First-principles data

## Zr$_{4}$TiIn$_{5}$ (space group P4/mmm)
r2SCAN results
bulk modulus: 99 GPa

## Ti3AgC (space group Pm-3m)
r2SCAN results
bulk modulus: 165 GPa

## BaGaAlSe$_{4}$ (space group P4/nbm)
r2SCAN+rVV10 results
bulk modulus: 33 GPa

## Hf$_{3}$Cu$_{4}$Si$_{4}$ (space group Immm)
r2SCAN results
bulk modulus: 164 GPa

## Ba2ZnS2F2 (space group P-4m2)
r2SCAN results
bulk modulus: 59 GPa

## V$_{4}$O$_{7}$F$_{5}$ (space group P1)
r2SCAN+U results
bulk modulus: 27 GPa

## KClF4 (space group I4/mcm)
r2SCAN results
bulk modulus: 25 GPa

## C6H18I6N2Pb (space group P21/c)
r2SCAN+rVV10 results
bulk modulus: 14 GPa

## Zr$_{3}$Ti$_{3}$Sn$_{2}$Si (space group P$\bar{6}$2m)
r2SCAN results
bulk modulus: 120 GPa

## GaMoO$_{3}$ (space group C2/c)
r2SCAN+U results
bulk modulus: 151 GPa

## NdAgSn (space group P6$_{3}$mc)
r2SCAN results
bulk modulus: 73 GPa

## La$_{2}$ScTiO$_{6}$ (space group P2$_{1}$/c)
r2SCAN+U results
bulk modulus: 169 GPa